Crystal & Symmetry & System & Functional & Remark & Average electron effective mass [mₑ] \\
\hline
In$_2$GaP$_3$ & P3m1, #156 & +1.5% biaxial strain in the (0001) plane & GLLB-SC & - & 0.11 \\
Al$_2$SeS & - & freestanding sheet, +1% biaxial strain in its plane & DFT (r2SCAN) & - & 0.50 \\
Pb4Ge2Se4TeS & Amm2 & - & RPBE & - & 1.13 \\
Sc$_2$AlN$_3$ & C2/m, #12 & - & DFT (LDA) & - & 0.20 \\
cubic SnTiO3 & Pm-3m & - & DFT-PBE & doubtful & 0.68 \\
InBN$_2$ & Pmmn, #59 & - & rev-vdW-DF2 & - & 0.24 \\
Ga2Al3Sb5 & Imm2 & -2.25% biaxial strain in the (100) plane, other dimensions held & DFT (LDA) & - & 0.15 \\
CsLiSe2 & P63/mmc & - & DFT (LDA) & - & 0.51 \\
La$_2$ScInO$_6$ & Fm$\bar{3}$m, #225 & - & DFT-PBE & - & 0.98 \\
MgCd$_3$SSe$_3$ & R3m, #160 & - & DFT-PBEsol & - & 0.10 \\
CaSO$_4$ & F$\bar{4}$3m, #216 & at 1 GPa & PBEsol+D3 & - & 0.71 \\
Na$_2$PdC$_2$ & P$\bar{3}$m1, #164 & +1% biaxial strain in the (0001) plane & DFT-PBE & - & 0.23 \\